Simulation summary

an SnS-type monolayer of Sn2SeTe (Sn and Se above, Sn and Te below), uniform polarization reversal at fixed lattice | HSE06 on r2SCAN+rVV10 geometries (remark: not checked against measurements; not at this method's own saddle) | switching energy barrier: 70.32 meV per 4-atom cell